| formula | symmetry | case | method | remark | result |
|---|---|---|---|---|---|
| Mg2Au4Sn | C2/m, No. 12 | Mg_Sn^0, calculated in a cell of 42 atoms | DFT (r2SCAN) | - | DOS within ~0.4 eV of EF 0.290 states/eV per atom |
| Cu2ZrF8 | I422, No. 97 | (101) surface plane, film thickness 4.7 Å | DFT (PBEsol) | - | electron affinity 6.57 eV |
| ZnIn2Se4 | - | Ga substituting for Zn in a sheet, 1 in 4 | DFT (r2SCAN) | doubtful | electron work function 5.38 eV |
| β-YDS | C2/m, No. 12 | Ta_Y, sublattice concentration 1/6 | HSEsol | - | theoretical largest energy gap near the Fermi level 4.625 eV; theoretical energy gap between occupied and unoccupied states 1.577 eV; cell spin magnetic moment 2 μB; maximum spin magnetic moment on a single atom 1.010 μB |